First-principles data

hydroxylated monoclinic ZrO2(-111) with 4.5 bridging OH nm⁻², reaction aniline → NHPh* + H* (by N-H scission), A = 1.33 nm² per cell by rev-vdW-DF2//r2SCAN+rVV10 (remark: r2SCAN+rVV10 missed its lab check on barriers; includes a rearrangement of the surface) => activation barrier relative to the adsorbed state 0.90 eV
gaseous FeI(CO)4, name: tetracarbonyliodoiron by B2GP-PLYP-D3(BJ)//ωB97X-D3(BJ) (remark: not checked against measurements; the double hybrid and the other functionals disagree) => AEA 4.04 eV
amorphous In-Zn-O with In:Zn = 1:5, Zn atom (bonded to 3 O; to 4 O without the defect; 3.06 Å from the defect) at an O vacancy holding one H (charge -1; as H on metal; the missing O was bonded to 1 In and 3 Zn; nearest metals Zn at 1.8 Å, Zn at 2.2 Å, In at 2.3 Å, Zn at 2.5 Å and Zn at 3.1 Å) by r²SCAN (remark: not checked against measurements; a learned potential made the glass; it may ionize in a larger cell; metals trap two of the electrons, and in HSE06 such forms are almost never as stable as charge +1; without the cell's charged background, about 0.2 eV higher per unit of positive charge; with the core hole its sign may differ) => Zn 1s BE shift (initial state only) vs. mean Zn BE of the defect-free film 0.78 eV, Zn 1s binding energy shift in the initial-state approximation, relative to the same atom without the defect 0.63 eV
Ce-doped antipolar orthorhombic Pbca HfO2 with 6.25% of the cation sites occupied by Ce, coherent with the (001) plane of the polar phase at 0% biaxial strain, in its own most stable orientation, one SQS supercell (Hf30Ce2O64) by GGA-PBEsol (remark: not checked against measurements) => shortest pseudocubic lattice parameter 5.027 Å, second-longest pseudocubic lattice parameter 5.045 Å, longest cell edge in the pseudocubic setting 5.247 Å
methyl-terminated amorphous SiO2 with residual OH (2.8 Si-CH3 and 1.4 OH per nm²), a model of SiOCH, SiH3Cl adsorbed, in-plane cell area 1.45 nm², pressure of the gas 10 Pa by transition-state theory on r2SCAN+rVV10 (remark: not checked against measurements; one patch of a glass that a learned potential made; the slab may have a lower form) => log10 θ_eq of the intact molecule at 250 °C, neglecting reactions -7.8
RuO(chd) adsorbed on Ru(10-15), chd: 1,3-cyclohexadiene by RPBE//rev-vdW-DF2 (remark: the same calculation in rev-vdW-DF2 missed its lab check) => reaction energy to form it from solid ruthenium and gaseous CH4, H2O and H2 6.25 eV
Si-N cleavage reaction in the SiN_x wet etch by aqueous H3PO4 (model cluster Si(NH2)2(OH)-NH2), extra explicit waters: 3, etchant: 1 M, mechanism: associative by ωB97M-V/SMD//B3LYP-D4 (remark: this method missed its lab check; ωB97M-V's Si-N barriers are far below those from measured etch rates) => effective activation Gibbs energy at 25 °C (maximum rise above the lowest preceding minimum, reactants included) 42.3 kJ/mol, log₁₀(k_TST/s⁻¹) per bond (25 °C, [etchant] = 1 M) 5.4
SiO2 on Si(001), O atom (bonded to 3 Si at 1.76 to 1.85 Å; 1.8 Å from the defect's centre; 4.3 Å into the amorphous SiO2 from the interface) at a Si dangling bond (backed by three O) (charge +1; 3.4 Å into the amorphous SiO2 from the interface) in a stack by PBEsol ΔSCF on HSE06 geometries (remark: atoms' shifts narrowly missed their lab check; one small model of the interface; a final state kept from drawing electrons into an empty level) => O 1s BE shift (reference: mean peak position inside the amorphous SiO2, defect absent) 2.57 eV, O 1s core-level shift in the initial-state approximation, relative to the average for atoms inside the amorphous SiO2 in the absence of the defect 3.06 eV, core-hole screening part of the oxygen 1s XPS peak shift from the mean position inside the defect-free amorphous SiO2 layer -0.49 eV
(001)-oriented SrRuO3/P4mm-PbTiO3/SrRuO3 heterostructure with RuO2-terminated electrodes under short-circuit boundary conditions, thickness 17 cation planes, terminated by PbO, in-plane biaxial strain -3%, SrRuO3 in the cubic perovskite structure strained to match the ferroelectric, abrupt junctions, single-domain state, plane 1 at the interface that P points away from by r2SCAN+rVV10 (remark: not checked against measurements) => cation–anion polar displacement along the film normal in cation plane 1 0.56 Å, cation–anion polar displacement along the film normal in cation plane 2 0.44 Å, cation–anion polar displacement along the film normal in cation plane 3 0.59 Å, cation–anion polar displacement along the film normal in cation plane 4 0.44 Å, cation–anion polar displacement along the film normal in cation plane 5 0.59 Å, cation–anion polar displacement along the film normal in cation plane 6 0.44 Å
aqueous-phase scission of the germanium–oxygen bond in Ge(OH)2F-OGe(OH)3 (a molecular model for GeO2) by the F⁻ ion, extra explicit waters: 3, etchant: 1 M, mechanism: associative by ωB97M-V/SMD//B3LYP-D4 (remark: this method missed its lab check) => gas-phase electronic contribution to the activation free energy at 25 °C 74.4 kJ/mol, implicit-solvent correction to the activation free energy at 25 °C -15.9 kJ/mol, ΔZPE‡ at 25 °C -12.0 kJ/mol, finite-temperature enthalpy correction to the Gibbs free energy barrier (without ZPVE) at 25 °C -3.0 kJ/mol, entropy correction (-TΔS) to the Gibbs activation energy at 25 °C 7.2 kJ/mol
a stack of MoSe2, WSe2 and MoSe2 (bottom to top) in AbA CaC AcA stacking, sites lettered from the bottom, anions in capitals, strained to a common lattice by rev-vdW-DF2 with spin-orbit coupling (remark: not checked against measurements) => E_v(K) vs. top-surface vacuum level -5.144 eV, layer 1 contribution to the VBM (layers counted from the bottom) 0.00 %, layer 2 contribution to the VBM (layers counted from the bottom) 98 %, layer 3 contribution to the VBM (layers counted from the bottom) 2 %, CBM energy at 0.56 of the distance from Γ to K, referenced to the top-surface vacuum level -4.195 eV, CBM weight on layer 1 from the bottom 22 %
bare AlN(10-10), band of the skeletal bend at Al bonded to four N (mixed with the rock of CH3 bonded to Al and Si; symmetric Si-C stretch of CH3 bonded to Si; the higher in wavenumber of 2 such; one mode per cell) at the reacting site after the step SiMe3(NMe2) → SiMe3* + NMe2*, in-plane cell area of 0.9 nm² by rev-vdW-DF2 (remark: the product may have lower forms; less sure, as it couples to atoms that were held) => harmonic vibrational wavenumber ν̃ 663 cm⁻¹
non-crystalline Si3N4 functionalized with NH2 at 4.3 groups/nm² and NH at 4.3 groups/nm², Ta atom (bonded to 5 Cl, and to N of the surface) of intact adsorbed TaCl5, surface coverage 0.86 nm⁻² by r2SCAN on r2SCAN+rVV10 geometries (remark: one small patch, and a learned potential made the glass; the surface is metastable, as it has a lower form; a bond of the surface opens) => Ta Bader charge (ground state) 2.58 e
isolated neutral Ne–Ti atom pair, pair energy minus the sum of the isolated-atom energies, lowest state found by scalar-relativistic MP2 (remark: not checked against measurements) => interaction energy ΔE_int at 1.5 Å 5.593 eV, interaction energy ΔE_int at 1.6 Å 3.644 eV, interaction energy ΔE_int at 1.8 Å 1.693 eV, interaction energy ΔE_int at 2 Å 0.934 eV, interaction energy ΔE_int at 2.2 Å 0.597 eV, interaction energy ΔE_int at 2.4 Å 0.407 eV
rutile-type TiO2 with 2 Y on the Ti sublattice and 2 Cl on the O sublattice per 8-formula-unit cell, lowest arrangement found, stress-free, space group Imma, the ideal rutile cell's axes a ≤ b by GGA-PBEsol (remark: the same calculation in PBEsol on the r2SCAN+rVV10 structure missed its lab check) => aa component of the electronic dielectric tensor 6.00, ion-clamped dielectric constant along b 6.00, high-frequency dielectric constant along c 6.44
cyclo[CCHCHCHCH] adsorbed on Si-terminated ZrSi2(021) (axes c < a < b) by RPBE//rev-vdW-DF2 (remark: the same calculation in rev-vdW-DF2 missed its lab check) => formation energy ΔE_f with respect to gaseous CH4 and H2 6.58 eV
Pd7P3 (R-3), crystal structure from r2SCAN by r2SCAN+SOC + Boltzmann transport with a constant relaxation time (remark: the same calculation in r2SCAN missed its lab check on Hall coefficients for a constant mean free path; the mean Hall coefficient's sign depends on the scattering that is assumed) => initial slope dρ_H/dB of the ordinary Hall resistivity for B ∥ a at 295 K (negative if electron-like) -6.03 ×10⁻¹⁰ m³/C, ordinary Hall coefficient R_0 in the low-field limit (T = 295 K, H ∥ c, negative for electrons) -3.56 ×10⁻¹⁰ m³/C, ordinary R_H at 295 K (low-field limit, directional average, negative if electron-like) -5.21 ×10⁻¹⁰ m³/C
SrTiO3 (amorphous), reaction Ti-O + H2O → Ti-OH + H-O of one molecule with one Ti-O bond, attack on Ti in one TiO4 unit, breaking a representative 1.78 Å bond to O with 1 Ti and 3 Sr neighbors at 99°, 108° and 133° to that bond by PBE0-D3(BJ) on r2SCAN+rVV10 geometries (remark: barely checked against measurements; a learned potential made the glass; other bonds change too; probably about 0.2 eV too low, to judge by coupled cluster on molecules; the search is unsure in glasses with a metal; includes the molecule's move from another atom, where it may react more easily; the attacked bond doesn't fully break) => E_act with respect to the molecule's most favorable state next to the bond 1.19 eV
Fe (Im-3m), interstitial N, ferromagnetic, most stable site, N next to 6 Fe by RPBE => QTAIM atomic charge q(N) -1.21 e, V_Bader(N) 7.9 Å³, local magnetic moment on N 0.11 Bohr magnetons, total magnetic moment change ΔM with respect to the pristine host 0.4 Bohr magnetons
freestanding (100)-oriented monoclinic HfO2 (P21/c) thin film with a thickness of 6 cation layers, O → NH substitution, 1 per 27 Å² on each side by r2SCAN on r2SCAN+rVV10 geometries (remark: not checked against measurements; sensitive to the arrangement of H) => absolute vacuum-level difference between the two surfaces 0.00 eV
a single Al adatom on Si(111), with one H on each top Si atom by r2SCAN+rVV10 (remark: the adatom is only metastable, as it can react with the surface; may depend on the cell and k-mesh) => shortest interatomic distance to H at the equilibrium adsorption site (lowest in energy) 2.35 Å, h_ad at the global-minimum site (zero at the clean surface's outermost atom) 0.49 Å, adatom spin moment magnitude (Hirshfeld) at the preferred adsorption site 0.03 Bohr magnetons
pristine CoSi2(111) terminated by a complete Si–Co–Si triple layer, surface Co atom (bonded to 7 Si, and to Si of the adsorbate; 0.4 Å below the adsorbate-free surface's top heavy atom) beside reacted SiH(NMe2)3 (split into C6H18N3Si (on Co and Si) and H (on Co)), surface coverage 0.91 nm⁻² by PBEsol ΔSCF on r2SCAN+rVV10 geometries (remark: its lab check passed, but had no case like this; other products may be lower) => Co 2p3/2 binding energy shift relative to the substrate peak 0.29 eV
Lu-doped wurtzite GaN with Lu on 8.33% of cation sites, (0001) film with ε_xx = ε_yy = +1% in the film plane, one Ga44Lu4N48 SQS supercell, all dipoles reversed together via the layered hexagonal structure by LDA (remark: the same calculation in r2SCAN+rVV10 missed its lab check; real films switch at far lower fields) => intrinsic switching field from the maximum slope of the energy path, forward 37.8 MV/cm, intrinsic E_c from the steepest slope of the path (backward) 37.9 MV/cm
gaseous LaI3, name: lanthanum triiodide by CCSD(T)//ωB97X-D3(BJ) (remark: not checked against measurements) => adiabatic IP (cation undergoes rearrangement) 8.72 eV, AEA 1.94 eV
O interstitial in an amorphous Ga-Zn mixed oxide (Ga:Zn = 5:1 by moles of metal), site relaxing to a peroxide at q = 0, d(O–Ga) = 2.06, 2.07 Å on the first O and 1.93, 2.06 Å on the second, E_F = E_CBM, μ_O = ½E(O2) by HSE06 (remark: a learned potential made the glass; not checked against measurements, and a related check on crystals missed; one site in one model) => formation energy in charge state 0 0.73 eV, formation energy in charge state -2 -2.55 eV
gaseous SnCl2(NEtMe), name: dichloro(ethylmethylamido)tin by ωB97X-D3(BJ) => center-to-ligand d_min(Sn–Cl) 2.398 Å, center-to-ligand d_max(Sn–Cl) 2.408 Å, Sn–N distance 2.304 Å, chlorine–tin–chlorine angle 98 °, smallest chlorine–tin–nitrogen angle 83 °, largest Cl–Sn–N bond angle 90 °
gaseous GaCl2(NC4H8)⁺, doublet, cation of: dichloro(pyrrolidino)gallium by ωB97X-D3(BJ) => distance from the gallium centre to a ligand chlorine atom 2.075 Å, Ga–N distance 1.946 Å, chlorine–gallium–chlorine angle 135 °, Cl–Ga–N valence angle 112 °
the aqueous cleavage of the Si-N bond of Si(NH2)(OH)2-NHSiH3 (a cluster model of silicon nitride) by F⁻, 3 further explicit waters, etchant at 1 mol/L, associative path by ωB97M-V/SMD//B3LYP-D4 (remark: this method missed its lab check) => G(reactant complex) − G(separated reactants) at 25 °C 21.1 kJ/mol, free energy of the Si–F bond-forming transition state TS1 relative to the isolated reactants at 25 °C 40.9 kJ/mol, ΔG for forming the first intermediate, an adduct, from the separate reactants at 25 °C 34.2 kJ/mol, G_rel of the 2nd TS (H transfer, 25 °C, reference: reactants at infinite separation) 69.2 kJ/mol, relative Gibbs energy of the adduct INT2 (25 °C, separated reactants as zero) 57.5 kJ/mol, Gibbs free energy of TS3 (H transfer) relative to the separated reactants at 25 °C 62.5 kJ/mol
anatase TiO2 with 1 Nd for Ti and 1 Ta for Ti in 8 formula units, lowest arrangement found, stress-free, space group P1, the ideal anatase cell's axes a ≤ b by GGA-PBEsol (remark: not checked against measurements) => lattice parameter a 3.777 Å, unit-cell dimension b 3.833 Å, c-axis lattice constant 10.340 Å, unit-cell volume per formula unit (V/Z) 37.42 Å³, largest absolute difference between a cell angle and 90° 0.9 °
free-standing (011) slab of polar orthorhombic (Pca21) Hf0.5Zr0.5O2 with 8 cation layers, polar axis c, Hf and Zr in alternate planes, with 1 × (O²⁻ added on the positive face and O²⁻ taken off on the negative face) per 37 Å² cell by LDA on r2SCAN+rVV10 geometries (remark: not checked against measurements; it may have no barrier to the lower form; only metastable) => vacuum level difference between the polar faces (positive minus negative) 1.33 eV
the gas-phase dissociative electron attachment e⁻ + CH3CF=CH2 → CH2=CF + CH3⁻, parent molecule: 2-fluoropropene by ωB97M-V//ωB97X-D3(BJ) (remark: not checked against measurements) => thermochemical onset at 0 K 4.54 eV
dissociative ionization of gaseous Ga(GeH3)Cl2 to GaCl2⁺ + GeH3 + 2e⁻ by electron impact by PBE0-D3(BJ)//ωB97X-D3(BJ) (remark: not checked against measurements) => thermochemical onset at 0 K 10.96 eV